Relaxed structures from a DFT study of randomly placed As atoms on W sites in W (Im-3m); 3.0 per 100 lattice sites

They can include metastable forms, forms that only their symmetry keeps from distorting, and reference structures, such as a clean host or a free molecule. Many lattices were held, and may come from another functional. Learned potentials proposed many of the starting structures, and made any amorphous part.

A periodic cell (6 As and 194 W atoms), relaxed in PBEsol with the lattice free:
200
Lattice="-3.1349 -6.2801 -12.5678 3.1337 -12.5672 6.2877 -14.1441 -1.5767 4.7255" pbc="T T T"
W -4.709 -7.859 -10.994
W -6.281 -9.423 -9.426
W -3.145 -9.423 -9.414
W -6.275 -6.279 -9.419
W -3.131 -6.28 -9.429
W -1.574 -14.137 -7.85
W -7.854 -10.986 -7.865
W -1.566 -10.994 -7.861
W -7.856 -7.852 -7.85
W -4.719 -7.856 -7.85
W -4.709 -4.711 -7.851
W -4.719 -10.998 -7.847
W -14.147 -7.859 -7.833
W -10.993 -7.873 -7.827
W -1.574 -7.849 -7.846
W -0.009 -18.842 -6.279
W -6.278 -15.705 -6.278
W -3.144 -15.705 -6.28
W -12.582 -12.574 -6.268
W -9.437 -12.573 -6.288
W -6.278 -12.576 -6.28
W -3.133 -12.567 -6.278
W -15.715 -9.436 -6.267
W -12.58 -9.427 -6.267
W -9.437 -9.42 -6.279
W -6.279 -9.413 -6.289
W -3.138 -9.425 -6.279
W -12.567 -6.304 -6.272
W -9.439 -6.284 -6.283
W -6.29 -6.277 -6.279
W -3.144 -6.285 -6.279
W -7.852 -17.258 -4.717
W -4.71 -17.273 -4.706
W -1.568 -17.281 -4.708
W -7.854 -14.152 -4.705
W -14.139 -14.146 -4.69
W -10.999 -14.135 -4.712
W -4.715 -14.131 -4.712
W -1.563 -14.137 -4.705
W -14.139 -11 -4.693
W -11.009 -11.003 -4.692
As -7.864 -10.996 -4.704
W -4.709 -10.991 -4.705
W -1.58 -10.992 -4.714
W -14.141 -7.864 -4.696
W -10.991 -7.865 -4.702
W -4.713 -7.851 -4.712
W -7.855 -7.837 -4.705
W -1.565 -7.847 -4.701
W -7.847 -4.71 -4.708
W -4.71 -4.71 -4.707
W -1.564 -4.713 -4.715
W -9.425 -18.828 -3.133
W -6.282 -18.829 -3.128
W -12.566 -15.713 -3.13
W -9.433 -15.715 -3.137
W -6.289 -15.701 -3.128
W -3.148 -15.702 -3.135
W -0.006 -15.706 -3.137
W -12.572 -12.578 -3.12
W -9.437 -12.58 -3.121
W -6.285 -12.576 -3.126
W -3.138 -12.566 -3.139
W -0.008 -12.563 -3.139
W -12.575 -9.434 -3.136
W -9.434 -9.415 -3.121
W -6.278 -9.417 -3.135
W -3.135 -9.42 -3.138
W -0.001 -9.432 -3.143
W -15.709 -6.283 -3.138
W -12.569 -6.289 -3.126
W -9.433 -6.273 -3.141
W -6.289 -6.277 -3.125
W -3.153 -6.289 -3.139
W -6.281 -3.15 -3.144
W -3.15 -3.141 -3.139
W -14.141 -17.285 -1.559
W -11.002 -17.29 -1.572
W -7.851 -17.284 -1.571
W -4.717 -17.282 -1.571
W -14.142 -14.141 -1.556
W -11 -14.13 -1.574
W -7.846 -14.124 -1.566
W -4.713 -14.132 -1.568
W -1.58 -14.135 -1.562
W -14.141 -11.001 -1.557
W -10.999 -10.991 -1.562
W -7.855 -10.992 -1.553
W -4.717 -10.996 -1.578
W -1.571 -10.997 -1.565
W -14.141 -7.86 -1.569
W -10.992 -7.855 -1.572
W -7.857 -7.859 -1.556
W -4.722 -7.859 -1.571
W -1.579 -7.858 -1.563
W -14.135 -4.717 -1.559
W -10.988 -4.709 -1.559
W -7.859 -4.714 -1.567
W -4.715 -4.705 -1.562
W -1.587 -4.717 -1.569
W -1.562 -1.573 -1.57
W -12.564 -18.861 0.013
W -12.577 -15.717 0.019
As -9.427 -15.706 0.006
W -6.282 -15.718 0.004
W -3.148 -15.713 0.007
W 0.001 -15.709 0.007
W -12.571 -12.571 0.014
W -9.436 -12.562 0.016
W -6.298 -12.577 0.008
W -3.14 -12.571 -0.004
W 0.005 -12.567 -0.002
W -12.572 -9.423 0.013
W -9.442 -9.427 0.015
W -6.301 -9.41 0.006
W -3.139 -9.412 -0.007
W 0 -9.429 0.003
W -12.564 -6.281 0.008
W -9.432 -6.293 0.01
W -6.297 -6.274 0.009
W -3.156 -6.276 0.007
W -0.016 -6.297 0.014
W -9.429 -3.147 -0.015
W -6.278 -3.14 -0.012
W -3.143 -3.139 0.007
W -0.017 -3.142 0.012
As -7.792 -1.504 1.513
W -11.007 -17.296 1.589
W -7.855 -17.291 1.592
W -11.011 -14.134 1.591
W -7.849 -14.13 1.59
W -4.714 -14.144 1.581
W -1.574 -14.134 1.571
W 1.571 -14.142 1.581
W -10.995 -11 1.584
W -7.871 -10.99 1.581
As -4.722 -11 1.575
W -1.566 -10.991 1.577
W 1.564 -11 1.571
W -14.151 -7.865 1.578
W -10.995 -7.872 1.571
W -7.851 -7.859 1.583
W -1.574 -7.851 1.572
W -4.717 -7.842 1.575
W -14.155 -4.713 1.574
W -11.003 -4.72 1.574
W -7.861 -4.727 1.581
W -4.718 -4.719 1.582
W -1.575 -4.714 1.571
W -4.698 -1.569 1.567
W -6.304 -12.579 3.145
W 0.003 -12.571 3.146
W 0.007 -9.426 3.143
W -6.305 -6.281 3.145
W -3.149 -6.277 3.143
W -6.269 -3.137 3.137
W -12.575 -15.711 3.162
W -9.432 -15.711 3.167
W -6.297 -15.715 3.15
W -12.568 -12.569 3.151
W -9.435 -12.575 3.16
W -3.138 -12.575 3.151
W -12.581 -9.449 3.157
W -9.445 -9.419 3.153
W -6.301 -9.42 3.163
W -3.14 -9.415 3.156
As -12.573 -6.291 3.156
W -9.42 -6.304 3.154
W -0.012 -6.288 3.156
As -9.506 -3.235 3.23
W -12.585 -3.134 3.157
W -11 -14.143 4.734
W -7.853 -14.135 4.724
W -4.717 -14.133 4.701
W -1.58 -14.13 4.709
W -11 -11.011 4.725
W -7.853 -11.003 4.724
W -4.716 -10.988 4.726
W -1.573 -10.988 4.714
W 1.569 -10.996 4.715
W -10.997 -7.875 4.738
W -7.846 -7.87 4.729
W -1.587 -7.855 4.713
W -4.722 -7.844 4.716
W -11.02 -4.735 4.748
W -7.85 -4.734 4.745
W -9.437 -15.718 6.298
W -9.43 -12.574 6.306
W -6.29 -12.558 6.284
W -3.133 -12.551 6.286
W -0.001 -12.563 6.283
W -12.574 -9.43 6.297
W -9.434 -9.434 6.292
W -6.297 -9.423 6.302
W -12.587 -6.298 6.317
W -11.007 -14.139 7.864
W -7.875 -14.138 7.868
W -10.995 -11.004 7.869
W -7.856 -11.001 7.863
W -9.432 -12.579 9.447

A periodic cell (6 As and 194 W atoms), relaxed in PBEsol with the lattice free:
200
Lattice="0.0076 -6.2838 -12.5685 -12.5728 -6.2746 3.1451 -6.2919 12.5656 -6.2795" pbc="T T T"
W -7.862 4.702 -17.286
W -15.719 0.013 -15.698
W -12.574 0.017 -15.694
W -9.434 0.005 -15.701
W -12.574 3.145 -15.704
W -9.423 3.145 -15.701
W -6.281 3.129 -15.708
As -6.288 6.283 -15.697
W -17.274 -1.577 -14.142
W -14.134 -1.571 -14.133
W -11.003 -1.563 -14.134
W -7.864 -1.564 -14.131
As -4.716 -1.569 -14.146
W -17.282 1.586 -14.139
W -14.139 1.584 -14.129
W -10.998 1.574 -14.129
W -7.854 1.563 -14.123
W -4.704 1.573 -14.137
W -11.01 4.713 -14.127
W -7.867 4.704 -14.126
W -4.704 4.696 -14.121
W -15.703 -6.271 -12.559
W -12.556 -6.273 -12.561
W -6.289 -3.152 -12.557
W -3.12 -3.158 -12.564
W -15.717 -3.126 -12.558
W -12.567 -3.138 -12.553
W -9.433 -3.138 -12.578
W -15.699 0.003 -12.563
W -12.575 -0.001 -12.553
W -9.435 0.006 -12.56
W -6.29 -0.002 -12.565
W -3.129 0.009 -12.558
W -15.717 3.142 -12.557
W -12.567 3.145 -12.556
W -6.283 3.145 -12.577
W -9.423 3.15 -12.568
W -9.427 6.282 -12.561
W -6.285 9.416 -12.565
W -6.282 6.279 -12.546
W -11.005 -7.855 -11.001
W -7.851 -7.854 -10.999
W -4.714 -7.851 -10.996
W -14.124 -7.847 -10.991
W -14.146 -4.709 -11.004
W -11.001 -4.717 -11.006
W -7.838 -4.716 -11.014
W -4.707 -4.705 -11.005
W -1.58 -4.699 -11.01
W -14.138 -1.566 -10.992
W -7.849 -1.562 -11.001
W -4.699 -1.573 -10.997
W -1.57 -1.567 -11.003
W -11.001 -1.549 -10.994
W -17.281 1.585 -10.983
W -14.136 1.575 -10.977
W -10.996 1.579 -10.99
W -7.847 1.573 -11.017
W -4.712 1.57 -11.002
W -14.142 4.716 -10.991
W -10.993 4.71 -10.985
W -7.852 4.703 -10.988
W -4.71 4.707 -10.975
W -7.863 7.85 -10.985
W -12.56 -9.422 -9.421
W -9.426 -9.416 -9.419
W -12.56 -6.269 -9.427
W -9.424 -6.289 -9.425
W -6.273 -6.278 -9.429
W -3.148 -6.283 -9.428
W -15.708 -3.123 -9.422
W -12.588 -3.128 -9.42
As -9.427 -3.146 -9.441
W -6.27 -3.148 -9.425
W -3.14 -3.147 -9.423
W -15.71 0.007 -9.431
W -12.556 0.011 -9.416
W -9.42 0.021 -9.425
W -6.269 -0.024 -9.433
W -3.13 -0.003 -9.424
W -15.725 3.145 -9.428
W -9.436 3.137 -9.44
W -6.265 3.142 -9.442
W -12.582 3.152 -9.418
W -12.568 6.282 -9.416
W -9.434 6.287 -9.417
W -6.3 6.278 -9.424
W -6.296 9.422 -9.423
W -7.854 -7.852 -7.85
W -10.994 -7.844 -7.854
W -14.149 -4.713 -7.854
W -4.71 -4.717 -7.851
W -4.704 -1.577 -7.864
W -1.569 -1.567 -7.854
As -7.763 1.504 -7.92
W -14.145 1.573 -7.86
W -4.701 1.567 -7.857
W -11.008 7.858 -7.851
W -4.732 7.854 -7.852
W -11.008 -4.71 -7.843
W -7.842 -4.712 -7.847
W -1.575 -4.705 -7.847
W -14.149 -1.561 -7.848
W -11.003 -1.554 -7.845
W -7.854 -1.586 -7.85
W -17.283 1.577 -7.841
W -11.028 1.593 -7.836
W -17.289 4.714 -7.846
W -14.154 4.718 -7.843
W -11.023 4.724 -7.846
W -7.86 4.74 -7.849
W -4.708 4.712 -7.848
W -7.855 7.858 -7.847
W -12.568 -9.401 -6.282
W -12.568 -6.277 -6.291
W -9.427 -6.275 -6.282
W -6.289 -6.276 -6.284
W -15.706 -3.142 -6.287
W -12.561 -3.136 -6.284
W -9.425 -3.138 -6.269
W -6.279 -3.146 -6.287
W -3.134 -3.142 -6.287
W -15.729 -0.004 -6.289
W -12.564 0 -6.288
W -9.417 -0.024 -6.293
W -6.273 -0.022 -6.281
W -3.139 -0.002 -6.283
W -12.593 3.148 -6.278
W -6.264 3.139 -6.295
W -3.142 3.137 -6.288
W -15.722 3.16 -6.287
W -15.726 6.294 -6.277
W -12.582 6.295 -6.277
W -9.436 6.299 -6.273
W -6.3 6.285 -6.282
W -9.431 9.426 -6.276
W -6.297 9.424 -6.273
As -9.494 3.233 -6.203
W -10.995 -7.836 -4.708
W -14.144 -4.697 -4.71
W -11.001 -4.701 -4.704
W -7.856 -4.708 -4.707
W -4.71 -4.712 -4.713
W -14.139 -1.573 -4.715
W -10.999 -1.554 -4.715
W -7.855 -1.566 -4.711
W -4.721 -1.563 -4.72
W -1.571 -1.572 -4.714
As -14.159 1.569 -4.691
W -10.988 1.577 -4.7
W -7.865 1.577 -4.685
W -4.716 1.58 -4.711
W -1.578 1.573 -4.71
W -17.289 4.716 -4.711
W -14.156 4.734 -4.697
W -11.028 4.728 -4.688
W -7.853 4.725 -4.688
W -4.718 4.713 -4.732
W -4.713 7.839 -4.713
W -14.156 7.853 -4.703
W -11.008 7.865 -4.702
W -7.86 7.851 -4.7
W -3.137 3.133 -3.153
W -6.302 6.298 -3.151
W -12.572 -6.276 -3.145
W -9.422 -6.281 -3.137
W -12.577 -3.136 -3.136
W -9.434 -3.132 -3.149
W -6.287 -3.137 -3.141
W -3.142 -3.142 -3.142
W -15.729 0.001 -3.138
W -12.559 0.001 -3.133
W -9.424 0.008 -3.137
W -6.292 0.002 -3.145
W -3.148 -0.004 -3.146
W -9.434 3.149 -3.114
W -6.297 3.139 -3.142
W -15.74 3.163 -3.115
W -12.574 3.152 -3.13
W -11.006 -4.703 -1.571
W -7.859 -4.702 -1.57
W -14.157 -1.559 -1.57
W -11.006 -1.556 -1.579
W -7.863 -1.563 -1.574
W -4.709 -1.568 -1.57
W -1.572 -1.573 -1.577
W -11.012 1.575 -1.571
W -7.853 1.578 -1.575
W -4.719 1.558 -1.57
W -1.577 1.573 -1.58
W -14.149 1.577 -1.55
W -12.575 -6.275 0.008
W -12.57 -3.129 -0.003
W -9.43 -3.136 0.004
W -6.285 -3.134 0
W -9.432 0.01 0
W -6.293 -0.001 -0.001
W -3.143 -0.007 0.002
W -0.003 -0.001 -0.013
W -11.002 -4.701 1.567

A periodic cell (6 As and 194 W atoms), relaxed in PBEsol with the lattice free:
200
Lattice="-0.0021 12.5691 6.2841 0.0019 6.2821 -12.5634 -15.7073 0.0012 0.0031" pbc="T T T"
W -12.571 6.286 -12.554
W -9.415 6.282 -12.557
W -7.849 7.849 -10.998
W -14.138 7.854 -11
W -10.993 7.851 -10.994
W -4.714 7.861 -10.989
W -1.566 7.868 -10.992
W -12.558 6.281 -9.414
W -9.424 6.281 -9.419
W -6.283 6.27 -9.416
W -3.144 6.296 -9.425
W 0.001 6.284 -9.426
W -15.704 9.422 -9.415
W -12.569 9.425 -9.419
W -9.422 9.424 -9.417
W -6.281 9.422 -9.419
W -3.141 9.412 -9.425
W -15.695 12.562 -9.409
W -12.56 12.561 -9.418
W -9.422 12.562 -9.419
W -6.29 12.568 -9.414
W -3.15 12.561 -9.412
W -11.002 4.719 -7.86
W -7.851 4.722 -7.854
W -4.712 4.724 -7.851
W -1.563 4.717 -7.854
W -14.134 7.853 -7.851
W -10.997 7.858 -7.853
W -7.849 7.86 -7.852
W -14.14 11.004 -7.855
W -7.852 10.996 -7.855
W -4.705 10.999 -7.861
W -7.855 14.146 -7.852
W -4.71 14.137 -7.858
W -14.139 4.71 -7.845
W -4.715 7.861 -7.845
W -1.57 7.857 -7.849
W -10.995 10.995 -7.844
W -1.575 11.002 -7.849
W -14.137 14.147 -7.85
W -10.991 14.139 -7.843
W -1.57 14.139 -7.842
W -12.577 3.148 -6.281
W 0 3.14 -6.281
W -12.568 6.28 -6.276
W -9.418 6.299 -6.278
W -6.275 6.267 -6.281
W -3.138 6.278 -6.284
W -0.01 6.275 -6.285
W -12.564 9.427 -6.275
W -9.418 9.424 -6.27
W -6.281 9.421 -6.273
W -3.146 9.432 -6.277
W -0.003 9.422 -6.281
W -12.57 12.57 -6.28
W -9.419 12.564 -6.277
W -6.277 12.571 -6.285
W -3.148 12.566 -6.264
W -0.002 12.568 -6.268
W -12.569 15.709 -6.276
W -9.42 15.705 -6.262
W -6.279 15.71 -6.279
W -3.146 15.703 -6.279
W 0 15.715 -6.276
W -14.139 4.716 -4.706
W -11.007 4.719 -4.694
W -7.847 4.721 -4.704
W -4.713 4.716 -4.709
W -1.561 4.719 -4.71
W -4.711 7.846 -4.714
W -14.136 7.852 -4.705
W -10.995 7.866 -4.708
W -7.85 7.853 -4.704
W -1.572 7.862 -4.702
W -14.138 10.999 -4.708
W -10.999 10.998 -4.701
W -7.858 10.99 -4.713
W -4.708 10.979 -4.719
W -1.562 10.988 -4.713
W -14.126 14.137 -4.705
W -11.003 14.139 -4.709
W -7.866 14.143 -4.72
W -4.717 14.135 -4.715
W -1.553 14.131 -4.727
W -14.128 17.281 -4.708
W -10.994 17.279 -4.719
W -7.859 17.287 -4.714
W -4.722 17.296 -4.718
W -1.561 17.295 -4.72
W 0.001 6.279 -3.152
W -15.696 3.141 -3.136
W -12.571 3.147 -3.142
W -9.416 3.149 -3.125
W -6.299 3.137 -3.145
As -3.141 3.149 -3.119
W -12.562 6.283 -3.141
W -9.427 6.283 -3.141
W -6.281 6.279 -3.148
W -3.144 6.288 -3.146
W -15.701 9.427 -3.14
W -12.572 9.424 -3.14
W -9.419 9.427 -3.142
W -6.284 9.406 -3.131
W -3.148 9.429 -3.146
W -12.557 12.574 -3.138
W -9.429 12.569 -3.139
As -6.312 12.593 -3.112
W -3.125 12.553 -3.139
W -0.007 12.565 -3.13
W -15.696 15.71 -3.14
W -12.569 15.712 -3.134
W -9.419 15.707 -3.146
W -6.297 15.718 -3.14
As -3.141 15.71 -3.15
W -14.124 1.569 -1.577
W -10.997 1.571 -1.572
W -7.862 1.565 -1.572
W -4.725 1.561 -1.563
W -1.558 1.562 -1.56
W -14.133 4.721 -1.564
W -10.999 4.716 -1.561
W -7.858 4.715 -1.562
W -4.725 4.729 -1.556
W -1.56 4.731 -1.556
W -7.858 7.849 -1.566
W -14.137 7.861 -1.556
W -10.992 7.857 -1.567
W -4.71 7.856 -1.563
W -1.57 7.866 -1.579
W -14.139 10.997 -1.558
W -11.005 10.99 -1.575
W -7.861 10.987 -1.558
W -4.704 10.983 -1.557
W -1.567 10.99 -1.565
W -14.133 14.131 -1.562
W -11.003 14.13 -1.563
W -7.864 14.134 -1.558
W -4.711 14.135 -1.572
W -1.555 14.135 -1.568
W -6.277 0.001 -0.002
W -12.567 3.145 0.005
W -9.425 3.141 -0.005
W -6.279 3.142 0
W -3.144 3.139 0.006
W 0 3.134 -0.003
W -15.701 6.277 -0.008
W -12.565 6.28 -0.002
W -9.42 6.282 0.003
W -6.286 6.284 -0.005
W -3.148 6.279 -0.009
W -12.569 9.418 -0.005
W -9.408 9.424 -0.011
W -6.283 9.434 -0.002
W -3.155 9.44 -0.008
W -0.002 9.436 -0.008
W -9.417 12.549 0.001
W -12.577 12.576 0.003
W -6.273 12.578 0.016
W -3.149 12.578 -0.005
W -0.013 12.583 0.004
As -9.399 15.697 -0.017
W -6.269 15.705 0
W -3.154 15.704 -0.005
W -14.143 4.716 1.569
W -10.996 4.718 1.574
W -7.852 4.709 1.569
W -4.71 4.719 1.578
W -1.569 4.705 1.579
W -14.127 7.86 1.579
W -11.002 7.853 1.577
W -7.849 7.86 1.576
W -4.724 7.857 1.573
As -1.572 7.853 1.57
W -14.149 11.002 1.574
As -10.999 10.989 1.58
W -7.847 10.995 1.582
W -4.718 10.992 1.575
W -1.568 11.011 1.568
W -14.135 14.14 1.571
W -7.863 14.135 1.575
W -4.713 14.136 1.576
W -1.568 14.128 1.57
W -11.001 14.156 1.578
W -6.285 9.429 3.147
W -0.004 9.433 3.146
W -12.576 12.58 3.149
W -9.425 12.579 3.148
W -6.279 12.574 3.134
W -3.147 12.565 3.143
W -0.007 12.577 3.146
W -12.571 9.419 3.155
W -9.414 9.416 3.156
W -3.152 9.447 3.157
W -14.144 10.997 4.708
W -10.998 11.003 4.721
W -7.852 11.001 4.714
W -4.714 10.986 4.71
W -1.57 10.993 4.707
W -3.143 12.564 6.282
W -0.01 12.566 6.28
